{"formula": "lithium nitride", "sg": "P63/mmc, hexagonal", "xc": "AMSET without the carriers' screening of phonons (r2SCAN's bands fitted to HSE06's, with spin-orbit coupling)", "share of polar phonons in the pure crystal's scattering of electrons at 600 K [%]": 99, "ratio of the best axis's peak power factor with electrons at 600 K by AMSET to the worst axis's at that doping": 1.5, "peak power factor with electrons at 600 K by AMSET along the best axis [μW/(cm K²)]": 7.0, "conductivity with 10¹⁹ electrons per cm³ at 600 K by AMSET [S/cm]": 51, "mobility with 10¹⁹ electrons per cm³ at 600 K by AMSET [cm²/(V s)]": 32}
{"formula": "Pb2Sb2Te4S", "sg": "P-3m1", "xc": "AMSET without the carriers' screening of phonons (r2SCAN's bands fitted to HSE06's, with spin-orbit coupling)", "share of polar phonons in the pure crystal's scattering of electrons at 600 K [%]": 91, "ratio of the best axis's peak power factor with electrons at 600 K by AMSET to the worst axis's at that doping": 1.1, "peak power factor with electrons at 600 K by AMSET along the best axis [μW/(cm K²)]": 40.5, "conductivity with 10¹⁹ electrons per cm³ at 600 K by AMSET [S/cm]": 183, "mobility with 10¹⁹ electrons per cm³ at 600 K by AMSET [cm²/(V s)]": 111}
{"formula": "CaZn2As2", "sg": "P-3m1, trigonal", "xc": "AMSET without the carriers' screening of phonons (r2SCAN's bands fitted to HSE06's, with spin-orbit coupling)", "share of polar phonons in the pure crystal's scattering of electrons at 600 K [%]": 88, "ratio of the best axis's peak power factor with electrons at 600 K by AMSET to the worst axis's at that doping": 7.1, "peak power factor with electrons at 600 K by AMSET along the best axis [μW/(cm K²)]": 46.9, "conductivity with 10¹⁹ electrons per cm³ at 600 K by AMSET [S/cm]": 113, "mobility with 10¹⁹ electrons per cm³ at 600 K by AMSET [cm²/(V s)]": 71}
{"formula": "ordered Cd0.6Zn0.4Te0.2Se0.8", "sg": "Imm2, orthorhombic", "xc": "AMSET without the carriers' screening of phonons (r2SCAN's bands fitted to HSE06's, with spin-orbit coupling)", "share of polar phonons in the pure crystal's scattering of electrons at 600 K [%]": 97, "ratio of the best axis's peak power factor with electrons at 600 K by AMSET to the worst axis's at that doping": 1.1, "peak power factor with electrons at 600 K by AMSET along the best axis [μW/(cm K²)]": 4.4, "conductivity with 10¹⁹ electrons per cm³ at 600 K by AMSET [S/cm]": 209, "mobility with 10¹⁹ electrons per cm³ at 600 K by AMSET [cm²/(V s)]": 130}
{"formula": "BeZnSi2As4", "sg": "I-4, tetragonal", "xc": "AMSET without the carriers' screening of phonons (r2SCAN's bands fitted to HSE06's, with spin-orbit coupling)", "share of polar phonons in the pure crystal's scattering of electrons at 600 K [%]": 89, "ratio of the best axis's peak power factor with electrons at 600 K by AMSET to the worst axis's at that doping": 1.0, "peak power factor with electrons at 600 K by AMSET along the best axis [μW/(cm K²)]": 61.1, "conductivity with 10¹⁹ electrons per cm³ at 600 K by AMSET [S/cm]": 191, "mobility with 10¹⁹ electrons per cm³ at 600 K by AMSET [cm²/(V s)]": 119}
{"formula": "chalcopyrite copper aluminum telluride", "xc": "AMSET without the carriers' screening of phonons (r2SCAN's bands fitted to HSE06's, with spin-orbit coupling)", "share of polar phonons in the pure crystal's scattering of electrons at 600 K [%]": 84, "ratio of the best axis's peak power factor with electrons at 600 K by AMSET to the worst axis's at that doping": 1.3, "peak power factor with electrons at 600 K by AMSET along the best axis [μW/(cm K²)]": 64.2, "conductivity with 10¹⁹ electrons per cm³ at 600 K by AMSET [S/cm]": 80, "mobility with 10¹⁹ electrons per cm³ at 600 K by AMSET [cm²/(V s)]": 50}
{"formula": "ordered Cs0.5Na0.5GaH4", "sg": "R-3, rhombohedral", "xc": "AMSET without the carriers' screening of phonons (r2SCAN's bands fitted to HSE06's, with spin-orbit coupling)", "share of polar phonons in the pure crystal's scattering of electrons at 600 K [%]": 98, "ratio of the best axis's peak power factor with electrons at 600 K by AMSET to the worst axis's at that doping": 1.1, "peak power factor with electrons at 600 K by AMSET along the best axis [μW/(cm K²)]": 4.2, "conductivity with 10¹⁹ electrons per cm³ at 600 K by AMSET [S/cm]": 5, "mobility with 10¹⁹ electrons per cm³ at 600 K by AMSET [cm²/(V s)]": 3}
{"formula": "Ca2AsI", "sg": "R-3m, rhombohedral", "xc": "AMSET without the carriers' screening of phonons (r2SCAN's bands fitted to HSE06's, with spin-orbit coupling)", "share of polar phonons in the pure crystal's scattering of electrons at 600 K [%]": 98, "ratio of the best axis's peak power factor with electrons at 600 K by AMSET to the worst axis's at that doping": 1.1, "peak power factor with electrons at 600 K by AMSET along the best axis [μW/(cm K²)]": 9.4, "conductivity with 10¹⁹ electrons per cm³ at 600 K by AMSET [S/cm]": 19, "mobility with 10¹⁹ electrons per cm³ at 600 K by AMSET [cm²/(V s)]": 12}
{"formula": "Ca5In2Sb6", "sg": "Pbam, orthorhombic", "xc": "AMSET without the carriers' screening of phonons (r2SCAN's bands fitted to HSE06's, with spin-orbit coupling)", "share of polar phonons in the pure crystal's scattering of electrons at 600 K [%]": 91, "ratio of the best axis's peak power factor with electrons at 600 K by AMSET to the worst axis's at that doping": 6.2, "peak power factor with electrons at 600 K by AMSET along the best axis [μW/(cm K²)]": 18.6, "conductivity with 10¹⁹ electrons per cm³ at 600 K by AMSET [S/cm]": 54, "mobility with 10¹⁹ electrons per cm³ at 600 K by AMSET [cm²/(V s)]": 34}
{"formula": "ditellurium pentoxide", "sg": "P21, monoclinic", "xc": "AMSET without the carriers' screening of phonons (r2SCAN's bands fitted to HSE06's, with spin-orbit coupling)", "share of polar phonons in the pure crystal's scattering of electrons at 600 K [%]": 88, "ratio of the best axis's peak power factor with electrons at 600 K by AMSET to the worst axis's at that doping": 40.6, "peak power factor with electrons at 600 K by AMSET along the best axis [μW/(cm K²)]": 4.0, "conductivity with 10¹⁹ electrons per cm³ at 600 K by AMSET [S/cm]": 5, "mobility with 10¹⁹ electrons per cm³ at 600 K by AMSET [cm²/(V s)]": 3}
{"formula": "KGaSb4", "sg": "Pnma, orthorhombic", "case": "temperature: 600, carriers: electrons, doping: 19", "xc": "DFT-r2SCAN", "share of polar phonons in the pure crystal's scattering of electrons at 600 K [%]": 81, "rate at which polar phonons scatter electrons in the pure crystal at 600 K [per ps]": 28.9, "electrons' deformation potential [eV]": 3.9, "electronic permittivity, as AMSET was given it": 11.9}
{"formula": "HgBeS2", "sg": "I-42d, tetragonal", "xc": "AMSET without the carriers' screening of phonons (r2SCAN's bands fitted to HSE06's, with spin-orbit coupling)", "share of polar phonons in the pure crystal's scattering of electrons at 600 K [%]": 98, "ratio of the best axis's peak power factor with electrons at 600 K by AMSET to the worst axis's at that doping": 1.5, "peak power factor with electrons at 600 K by AMSET along the best axis [μW/(cm K²)]": 2.9, "conductivity with 10¹⁹ electrons per cm³ at 600 K by AMSET [S/cm]": 45, "mobility with 10¹⁹ electrons per cm³ at 600 K by AMSET [cm²/(V s)]": 28}
{"formula": "BiInSe3", "sg": "P21/m, monoclinic", "xc": "AMSET without the carriers' screening of phonons (r2SCAN's bands fitted to HSE06's, with spin-orbit coupling)", "share of polar phonons in the pure crystal's scattering of electrons at 600 K [%]": 98, "ratio of the best axis's peak power factor with electrons at 600 K by AMSET to the worst axis's at that doping": 7.0, "peak power factor with electrons at 600 K by AMSET along the best axis [μW/(cm K²)]": 7.6, "conductivity with 10¹⁹ electrons per cm³ at 600 K by AMSET [S/cm]": 34, "mobility with 10¹⁹ electrons per cm³ at 600 K by AMSET [cm²/(V s)]": 21}
{"formula": "Ag2CdSiSeS3", "sg": "Cm", "xc": "AMSET without the carriers' screening of phonons (r2SCAN's bands fitted to HSE06's, with spin-orbit coupling)", "share of polar phonons in the pure crystal's scattering of electrons at 600 K [%]": 93, "ratio of the best axis's peak power factor with electrons at 600 K by AMSET to the worst axis's at that doping": 1.3, "peak power factor with electrons at 600 K by AMSET along the best axis [μW/(cm K²)]": 4.2, "conductivity with 10¹⁹ electrons per cm³ at 600 K by AMSET [S/cm]": 86, "mobility with 10¹⁹ electrons per cm³ at 600 K by AMSET [cm²/(V s)]": 54}
{"formula": "RbAs", "sg": "P212121", "xc": "AMSET without the carriers' screening of phonons (r2SCAN's bands fitted to HSE06's, with spin-orbit coupling)", "share of polar phonons in the pure crystal's scattering of electrons at 600 K [%]": 96, "ratio of the best axis's peak power factor with electrons at 600 K by AMSET to the worst axis's at that doping": 9.8, "peak power factor with electrons at 600 K by AMSET along the best axis [μW/(cm K²)]": 6.9, "conductivity with 10¹⁹ electrons per cm³ at 600 K by AMSET [S/cm]": 17, "mobility with 10¹⁹ electrons per cm³ at 600 K by AMSET [cm²/(V s)]": 10}
{"formula": "Al2BiAs", "sg": "I-42d, tetragonal", "xc": "AMSET without the carriers' screening of phonons (r2SCAN's bands fitted to HSE06's, with spin-orbit coupling)", "share of polar phonons in the pure crystal's scattering of electrons at 600 K [%]": 89, "ratio of the best axis's peak power factor with electrons at 600 K by AMSET to the worst axis's at that doping": 1.7, "peak power factor with electrons at 600 K by AMSET along the best axis [μW/(cm K²)]": 42.5, "conductivity with 10¹⁹ electrons per cm³ at 600 K by AMSET [S/cm]": 162, "mobility with 10¹⁹ electrons per cm³ at 600 K by AMSET [cm²/(V s)]": 101}
{"formula": "In3AsSe3", "sg": "Cm, monoclinic", "xc": "AMSET without the carriers' screening of phonons (r2SCAN's bands fitted to HSE06's, with spin-orbit coupling)", "share of polar phonons in the pure crystal's scattering of electrons at 600 K [%]": 97, "ratio of the best axis's peak power factor with electrons at 600 K by AMSET to the worst axis's at that doping": 1.6, "peak power factor with electrons at 600 K by AMSET along the best axis [μW/(cm K²)]": 4.3, "conductivity with 10¹⁹ electrons per cm³ at 600 K by AMSET [S/cm]": 172, "mobility with 10¹⁹ electrons per cm³ at 600 K by AMSET [cm²/(V s)]": 107}
{"formula": "MgBeSe2", "sg": "I-42d, tetragonal", "xc": "AMSET without the carriers' screening of phonons (r2SCAN's bands fitted to HSE06's, with spin-orbit coupling)", "share of polar phonons in the pure crystal's scattering of electrons at 600 K [%]": 97, "ratio of the best axis's peak power factor with electrons at 600 K by AMSET to the worst axis's at that doping": 1.0, "peak power factor with electrons at 600 K by AMSET along the best axis [μW/(cm K²)]": 5.2, "conductivity with 10¹⁹ electrons per cm³ at 600 K by AMSET [S/cm]": 45, "mobility with 10¹⁹ electrons per cm³ at 600 K by AMSET [cm²/(V s)]": 28}
{"formula": "chalcopyrite CdGeP2", "sg": "I-42d", "case": "temperature: 600, bands: hse06, carriers: electrons, doping: 19", "xc": "AMSET without the carriers' screening of phonons (r2SCAN's bands fitted to HSE06's, with spin-orbit coupling)", "share of polar phonons in the pure crystal's scattering of electrons at 600 K [%]": 89, "rate at which polar phonons scatter electrons in the pure crystal at 600 K [per ps]": 17.1, "conductivity with 10¹⁹ electrons per cm³ at 600 K by AMSET [S/cm]": 456, "Seebeck coefficient with 10¹⁹ electrons per cm³ at 600 K by AMSET [μV/K]": -167}
{"formula": "Ag2HgSiSe2S2", "sg": "C2, monoclinic", "xc": "AMSET without the carriers' screening of phonons (r2SCAN's bands fitted to HSE06's, with spin-orbit coupling)", "share of polar phonons in the pure crystal's scattering of electrons at 600 K [%]": 94, "ratio of the best axis's peak power factor with electrons at 600 K by AMSET to the worst axis's at that doping": 1.6, "peak power factor with electrons at 600 K by AMSET along the best axis [μW/(cm K²)]": 3.5, "conductivity with 10¹⁹ electrons per cm³ at 600 K by AMSET [S/cm]": 77, "mobility with 10¹⁹ electrons per cm³ at 600 K by AMSET [cm²/(V s)]": 48}
{"formula": "CsGaS2-mC16", "sg": "C2/c, monoclinic", "xc": "AMSET without the carriers' screening of phonons (r2SCAN's bands fitted to HSE06's, with spin-orbit coupling)", "share of polar phonons in the pure crystal's scattering of electrons at 600 K [%]": 97, "ratio of the best axis's peak power factor with electrons at 600 K by AMSET to the worst axis's at that doping": 14.7, "peak power factor with electrons at 600 K by AMSET along the best axis [μW/(cm K²)]": 10.6, "conductivity with 10¹⁹ electrons per cm³ at 600 K by AMSET [S/cm]": 8, "mobility with 10¹⁹ electrons per cm³ at 600 K by AMSET [cm²/(V s)]": 5}
{"formula": "Cd5OS4", "sg": "I-4m2, tetragonal", "xc": "AMSET without the carriers' screening of phonons (r2SCAN's bands fitted to HSE06's, with spin-orbit coupling)", "share of polar phonons in the pure crystal's scattering of electrons at 600 K [%]": 91, "ratio of the best axis's peak power factor with electrons at 600 K by AMSET to the worst axis's at that doping": 1.0, "peak power factor with electrons at 600 K by AMSET along the best axis [μW/(cm K²)]": 3.2, "conductivity with 10¹⁹ electrons per cm³ at 600 K by AMSET [S/cm]": 99, "mobility with 10¹⁹ electrons per cm³ at 600 K by AMSET [cm²/(V s)]": 62}